With RPBE//rev-vdW-DF2, we obtain for the reaction HCN* → CN* + H* on Ni/Si-terminated NiSi(010) (axes b < a < c) (remark: the surface itself rearranges) an activation energy from the adsorbed reactant of 1.19 eV and a transition-state energy relative to the gas-phase reactant of 0.00 eV. Calculations on the reaction CHCHC* → CHC* + CH* on Rh(111) precovered with 7.9 O per nm² (1.01 nm² cell) with r²SCAN+rVV10//rev-vdW-DF2 (remark: the same calculation in rev-vdW-DF2 missed its lab check on clean surfaces' barriers; the layer rearranges into a higher form than its reference, and a lower one may exist; the search may have missed a lower arrangement of the layer; the slab's lower magnetic state isn't used) yield an activation energy from the adsorbed reactant of 1.53 eV, an E_a,rev (from separately adsorbed products) of 1.16 eV and a transition-state destabilization relative to the clean surface, both energies referenced to the gas (positive = less stable) of 2.02 eV. Calculations on the H-loss step C2H5* → CH3CH* + H* on the ScSi(010) slab (Sc/Si-terminated, bulk cell edges c < a < b) with optB88-vdW//rev-vdW-DF2 (remark: the same calculation in rev-vdW-DF2 missed its lab check) yield an activation energy from the adsorbed reactant of 1.67 eV. With rev-vdW-DF2, we obtain for the reaction cyclo[C(CH2CH3)CH2CH2CHCH]* → EtCpH* + H* on Ru(10-15) (EtCpH: 1-ethylcyclopentadiene) (remark: this method missed its lab check) an activation energy from the adsorbed reactant of 0.17 eV. With RPBE//rev-vdW-DF2, we obtain for the elementary step cyclo[CH2CH2CH2CH2CHCH]* → cyclo[CH2CH2CH2CHCHCH]* + H* on the Mo(110) surface an activation energy from the adsorbed reactant of 0.32 eV and a transition-state energy relative to the gas-phase reactant of -0.02 eV. Calculations on the reaction Ir(MeCp)(chd)* → Ir(cyclo[CH2CHCHCHCHCH])(MeCp)* + H* on Ir(111) precovered with 5.0 O per nm² (1.61 nm² cell, chd: 1,3-cyclohexadiene) with RPBE//rev-vdW-DF2 (remark: the reactant is unbound in this method, so this means little) yield an activation energy from the adsorbed reactant of 0.03 eV. With optB88-vdW//rev-vdW-DF2, we obtain for the splitting of the adsorbed acetylacetonate complex NiO(acac) into surface-bound Ni(acac) and O species on Ni(111) (acac: acetylacetonate) (remark: the same calculation in rev-vdW-DF2 missed its lab check) an activation energy from the adsorbed reactant of 0.25 eV. With rev-vdW-DF2, we obtain for breakdown of AlH(CH3)2Br already adsorbed on Al/Sc-terminated Al3Sc(111) into AlH(CH3)Br* and CH3* (remark: this method missed its lab check; only an estimate, as no saddle converged; further bonds break past the saddle) an activation energy from the adsorbed reactant of 0.96 eV. With rev-vdW-DF2, we obtain for the elementary step PtCl(CO)* → PtCl* + CO* on Si-terminated PtSi(011) (b < a < c setting) (remark: this method missed its lab check) an activation energy from the adsorbed reactant of 1.34 eV. Calculations on the reaction CHNH2* → NH2* + CH* on Co/Si-terminated CoSi(100) with rev-vdW-DF2 (remark: this method missed its lab check) yield an activation energy from the adsorbed reactant of 1.35 eV. Calculations on the reaction WO(OH)Cl2* → WO2Cl2* + H* on W(110) with RPBE//rev-vdW-DF2 yield an activation energy from the adsorbed reactant of 0.81 eV. With rev-vdW-DF2, we obtain for SiH2Cl2* → SiH2Cl* + Cl* on the Si-terminated NbSi2(10-12) surface (remark: this method missed its lab check) an activation energy from the adsorbed reactant of 0.21 eV and a transition-state energy relative to the gas-phase reactant of -0.73 eV. Calculations on the reaction C2H5* → CH3CH* + H* on Si-terminated Mo3Si(110) with optB88-vdW//rev-vdW-DF2 (remark: the same calculation in rev-vdW-DF2 missed its lab check) yield an activation energy from the adsorbed reactant of 0.93 eV. With rev-vdW-DF2, we obtain for bond cleavage in MoO2(NH3)Br2* yielding MoO2(NH2)Br2* and H* on the Mo/N-terminated (001) facet of β-phase Mo2N (remark: this method missed its lab check; a much lower path may exist) an activation energy from the adsorbed reactant of 1.97 eV. With optB88-vdW//rev-vdW-DF2, we obtain for the reaction TiCpNCl* → TiCpCl* + N* on N/Ti-terminated TiN(100) (remark: the same calculation in rev-vdW-DF2 missed its lab check) an activation energy from the adsorbed reactant of 2.63 eV. With rev-vdW-DF2, we obtain for the reaction Ni(EtCp)2* → Ni(cyclo[C(CHCH3)CHCHCHCH])(EtCp)* + H* on Ni-terminated δ-Ni2Si(100) (axes b < a < c) (remark: this method missed its lab check) an activation energy from the adsorbed reactant of 0.61 eV and a transition-state energy relative to the gas-phase reactant of -1.49 eV.